Simulation summary

Calculations on Cu$_{3}$GeO$_{4}$ [C2/m, no. 12] with DFT (r2SCAN) yield a bulk modulus B of 133 GPa.
With isotropic Eliashberg theory in r2SCAN, we obtain for RhBi$_{2}$ [P-1, no. 2] a superconducting transition temperature from isotropic Eliashberg theory of 0.0 K. When RhBi2 (phase not stated) is measured, the superconducting temperature is 2.9 K.
With DFT (r2SCAN), we obtain for IrO2 [Pa-3] a calculated bandgap of 0.00 eV. When IrO2 (rutile, P42/mnm) is measured, the band gap is 0 eV (metallic, no gap).
Calculations on HgIn$_{2}$Se$_{3}$Br$_{2}$ [C2, no. 5] with r2SCAN+rVV10 yield a magnetic moment of 0.00 Bohr magnetons per atom.
Calculations on HgInPSe [R3m, no. 160] with r2SCAN+rVV10 yield a calculated bandgap of 0.24 eV.
With hybrid DFT (HSE06), we obtain for TiFeCoAl [F-43m] a calculated bandgap of 1.45 eV.
With r2SCAN+rVV10, with independent particles, we obtain for PtCdBi [F-43m, no. 216] an optical constant k of the film at 248 nm of 1.87 and a n (film, λ = 248 nm) of 1.71.
Calculations on SnGe$_{2}$Si [I-42d, no. 122] with DFT (r2SCAN) yield a bulk modulus B of 68 GPa.
Calculations on Li$_{2}$Ti$_{3}$Pd$_{2}$CuIn$_{3}$(101) [I-4m2, no. 119] with DFT (r2SCAN) (remark: may be polar) yield a surface energy of 1.49 J m-2.
Calculations on CsInO$_{2}$ [Pnma, no. 62] with DFT (r2SCAN) yield a heat of formation of -1.62 eV/atom.
Calculations on LiTlS [R-3m, no. 166] with vdW-DF-cx yield a heat of formation of -0.84 eV/atom.
Calculations on Na6ZnO4 [P63mc] with DFT (r2SCAN) yield a crystallographic density D$_{x}$ of 3.12 g/cm^3 and a cohesive energy of 3.22 eV/atom.